Simulation summary

At the r2SCAN+rVV10 shifted to the HSE06 gap level, Ba11InSb9 (space group Iba2) shows a computed absorption edge offset above Eg of 0.16 eV, a lowest photon energy with direct absorption coefficient α_dir ≥ 10 μm⁻¹ of 1.65 eV, an α_dir(589 nm) of 29 per μm and an ideal solar cell efficiency η (thickness L = 0.5 μm, direct absorption) of 28.3 %.
According to DFT-HSE06, Rb2NaYCl6 (space group P21/c) has a computed bandgap energy of 6.7 eV.
According to r2SCAN shifted to the HSE06 gap, V2CoIrGe2 (space group Pm) has a long-wavelength refractive index of 4.56, an electronic part of the relative permittivity (εel) of 20.8, a n(589 nm) of 7.22, a long-wavelength refractive-index anisotropy of 0.051, a birefringence (λ = 589 nm) of 0.098 and a lowest photon energy with direct absorption coefficient α_dir ≥ 1 μm⁻¹ of 1.78 eV.
At the DFT-r2SCAN level, Ba2IrPtAl4 (space group Amm2) shows a DOS at EF of 0.57 per eV per atom.
At the DFT-r2SCAN level, Ag6InGa2 (space group P-1) shows a Bader volume averaged over Ag sites of 18.3 Å^3, a Bader volume averaged over In sites of 19.5 Å^3 and a Bader volume averaged over Ga sites of 15.8 Å^3.
According to DFT-r2SCAN, LaRh3Pd2 (space group P6/mmm) has a Bader volume averaged over La sites of 20.1 Å^3, a Bader volume averaged over Rh sites of 17.7 Å^3 and a Bader volume averaged over Pd sites of 16.4 Å^3.
According to DFT-r2SCAN, BiMgSc2O6 (space group R3) has a mean net atomic charge of Bi from Bader analysis of 2.12 e, a mean net atomic charge of Mg from Bader analysis of 1.76 e, a mean net atomic charge of Sc from Bader analysis of 2.10 e and a mean net atomic charge of O from Bader analysis of -1.35 e.
According to DFT-r2SCAN, Pt3Ge2 (space group Cmcm) has an ε2^inter(0.5 eV) of 46, an ε2^inter(0.75 eV) of 25, an ε2^inter(1 eV) of 24, an ε2^inter(1.25 eV) of 25, an ε2^inter(1.5 eV) of 21 and an ε2^inter(2 eV) of 18.
According to r2SCAN+rVV10, CuV2F12 (space group P-1) has a B/G ratio of 1.57, a speed of longitudinal sound waves of 3.62 km/s, a S-wave velocity VS of 2.12 km/s, an average speed of sound of 2.35 km/s, a TD of 306 K and an amorphous limit of the lattice thermal conductivity of 0.84 W/m-K.
According to DFT-HSE06, Pb2O(OH)I (space group C2/m) has a computed minimum direct band gap of 2.89 eV, a computed E_gap with SO coupling of 2.50 eV and a computed direct band gap with SOC of 2.54 eV.
According to DFT-r2SCAN, BaNiPdSb2 (space group I-4m2) has a 5s orbital population per Sb atom (occupied states) of 1.7, an occupied Sb 5s band center relative to the Fermi level of -9.77 eV, a 5p orbital population per Sb atom (occupied states) of 3.8 and an occupied Sb 5p band center relative to the Fermi level of -3.26 eV.
At the DFT-r2SCAN level, La2PdInO6 (space group P21/c) shows a pressure coefficient of the band gap dE_g/dP of -10.0 meV/GPa, a computed dE_g/d ln V of 1.56 eV, a computed hydrostatic deformation potential of the lowest direct gap (dE/d ln V) of 1.07 eV, a fractional change in magnetic moment per fractional change in volume of 0.26 and a bulk modulus B of 155 GPa.
According to DFT-r2SCAN, Gd7LuO12 (space group I212121) has a B/G ratio of 2.39, a speed of longitudinal sound waves of 5.34 km/s, a S-wave velocity VS of 2.77 km/s, an average speed of sound of 3.10 km/s, a TD of 370 K and an amorphous limit of the lattice thermal conductivity of 0.97 W/m-K.
At the r2SCAN+rVV10 level, C10H16I2N2O2 (space group P21/c) shows a nearest-neighbour bond length d(H–O) of 0.98 angstrom, a nearest-neighbour bond length d(H–N) of 1.04 angstrom, a nearest-neighbour bond length d(C–H) of 1.08 angstrom, a shortest C–C bond length of 1.37 angstrom and a nearest-neighbour bond length d(H–I) of 2.48 angstrom.
At the r2SCAN+rVV10 level, RbTl2NpCl8 (space group P2/m) shows a mean net atomic charge of Rb from Bader analysis of 0.88 e, a mean net atomic charge of Tl from Bader analysis of 0.87 e, a mean net atomic charge of Np from Bader analysis of 2.33 e and a mean net atomic charge of Cl from Bader analysis of -0.62 e.
According to DFT-r2SCAN, La8Co3Pt (space group P1) has a DOS at EF of 0.74 per eV per atom.
At the DFT-r2SCAN level, HoErO2S (space group P3m1) (remark: 4f levels left out) shows a distance to the convex hull of 0.0 meV atom⁻¹ and a ρ of 8.26 g/cm3.
At the DFT-r2SCAN level, Sr8In2Al (space group Immm) shows an ε2^inter(3 eV) of 6.9 and an ε2^inter(5 eV) of 3.4.
According to DFT-r2SCAN, Yb2Te2S2O13 (space group P-1) has a net magnetic moment μ of 0.0 μ_B/atom.
According to DFT-r2SCAN, PtAg3Au4 (space group Immm) has an absorption cross section per particle volume (C_abs/V) for a small sphere immersed in water, 400 to 700 nm of 29 μm²/μm³ and an absorption cross section per particle volume (C_abs/V) for a small sphere immersed in water, 700 to 1350 nm of 3.1 μm²/μm³.
At the DFT-r2SCAN level, Nb4CrRu3 (space group P4/mmm) shows an ε2^inter(3 eV) of 26 and an ε2^inter(5 eV) of 18.
At the DFT-r2SCAN level, Mn2RuN (space group R3m) (remark: metallic, and in good metals electrons carry most of the heat) shows a B/G ratio of 1.55, a speed of longitudinal sound waves of 6.14 km/s, a S-wave velocity VS of 3.61 km/s, an average speed of sound of 4.00 km/s, a TD of 533 K and an amorphous limit of the lattice thermal conductivity of 1.5 W/m-K.
According to r2SCAN+rVV10, Ba2NpS4 (space group Pbam) has an electron effective mass along the c axis of 4.4 m_0, an effective mass of electrons along the crystallographic b axis of 11 m_0 and a conduction-band effective mass along a of 19 m_0.
According to DFT-r2SCAN, BaRh5Si3 (space group Cmcm) has a formation energy from the elements of -0.7 eV per atom.